Calculated properties

formula  symmetry  method  result
PdRh3La6  P21/m, #11  r2SCAN meta-GGA  V_zz(Pd) -5.08 ×10²¹ V/m²; (V_xx − V_yy)/V_zz at the Pd site 0.17; absolute value of eQV_zz/h at the palladium nucleus 81.1 MHz; highest nuclear quadrupole resonance frequency of palladium 24.2 MHz
CaSe2  C2/c, #15  r²SCAN+rVV10  V_zz(Ca) 0.55 ×10²¹ V/m²; (V_xx − V_yy)/V_zz at the Ca site 0.99; absolute value of eQV_zz/h at the calcium nucleus 0.544 MHz; highest nuclear quadrupole resonance frequency of calcium 0.104 MHz; V_zz(Se) 55.8 ×10²¹ V/m²; (V_xx − V_yy)/V_zz at the Se site 0.11
PdCsPS4  I4/mcm, #140  r²SCAN+rVV10  V_zz(Cs) 7.26 ×10²¹ V/m²; (V_xx − V_yy)/V_zz at the Cs site 0.00; absolute value of eQV_zz/h at the cesium nucleus 0.602 MHz; highest nuclear quadrupole resonance frequency of cesium 0.129 MHz; V_zz(P) -1.39 ×10²¹ V/m²; (V_xx − V_yy)/V_zz at the P site 0.00
RhNiGe  Pnma, #62  r2SCAN meta-GGA  V_zz(Ge) 3.30 ×10²¹ V/m²; (V_xx − V_yy)/V_zz at the Ge site 0.12; absolute value of eQV_zz/h at the germanium nucleus 15.7 MHz; highest nuclear quadrupole resonance frequency of germanium 2.61 MHz
Zn3Sr2Si  Fmmm, #69  r2SCAN meta-GGA  V_zz(Si) -0.40 ×10²¹ V/m²; (V_xx − V_yy)/V_zz at the Si site 0.12
Sc4Y2Si3O2  I4/mmm, #139  r2SCAN meta-GGA  V_zz(Y) -4.51 ×10²¹ V/m²; (V_xx − V_yy)/V_zz at the Y site 0.00; V_zz(Sc) -2.93 ×10²¹ V/m²; (V_xx − V_yy)/V_zz at the Sc site 0.22; absolute value of eQV_zz/h at the scandium nucleus 15.6 MHz; highest nuclear quadrupole resonance frequency of scandium 3.32 MHz
MnLa3N5  I4/mcm, #140  r2SCAN meta-GGA  V_zz(Mn) 1.02 ×10²¹ V/m²; (V_xx − V_yy)/V_zz at the Mn site 0.00; absolute value of eQV_zz/h at the manganese nucleus 8.14 MHz; highest nuclear quadrupole resonance frequency of manganese 2.44 MHz
Ag2SeF6  P42/mnm, #136  r2SCAN meta-GGA  V_zz(Ag) -1.88 ×10²¹ V/m²; (V_xx − V_yy)/V_zz at the Ag site 0.70; V_zz(Se) -0.53 ×10²¹ V/m²; (V_xx − V_yy)/V_zz at the Se site 0.34